Simulation summary

[r²SCAN] Ni3 Ru1 Si2 in P2₁/m, #11, (112) facet, no spin: workfunction = 4.94 eV
[r²SCAN] C3 Hf4 Pd1 in R3̄m, #166, (011̄8) facet: workfunction = 3.74 eV
[r²SCAN] Mg1 Ni2 Sn2 in Pmmn, #59, (100) facet, no spin: workfunction = 4.48 eV
[r²SCAN] Al1 Ga1 Pd6 in P4/mmm, #123, (112) facet: workfunction = 4.87 eV
[r²SCAN] C1 Nb1 Ti2 in C2/m, #12, (112̄) facet: workfunction = 4.16 eV
[r²SCAN] ThIr2Si2 in P4/nmm, (103) surface: workfunction = 4.12 eV
[r²SCAN] Ag1 Ga2 Sc3 in P3̄m1, #164, (011̄1) facet: workfunction = 3.46 eV
[r²SCAN] C1 Se2 Ti6 in P6̄2m, #189, (101̄0) facet: workfunction = 3.52 eV
[r²SCAN] Ga3 Mg1 Pt3 in R3̄, #148, (112̄0) facet: workfunction = 4.11 eV
[r²SCAN] Ti2Si3 in Fmmm, (111) surface: workfunction = 4.28 eV
[r²SCAN] Dy4 P3 in R3̄m, #166, (011̄8) facet: workfunction = 3.34 eV
[r²SCAN] Fe1 Mn3 in Pmmm, #47, (013) facet: workfunction = 4.11 eV
[r²SCAN+rVV10] Al6 Co1 Ge2 in P6̄2m, #189, (101̄0) facet, no spin: workfunction = 4.09 eV
[r²SCAN+rVV10] GdIr2Si2 in P4/nmm, (111) surface: workfunction = 4.49 eV
[r²SCAN] As2 Lu1 Ni4 in P4₂/mnm, #136, (301) facet, no spin: workfunction = 4.18 eV
[r²SCAN] Hf2 N4 Zr3 in P3̄m1, #164, (101̄3) facet: workfunction = 2.83 eV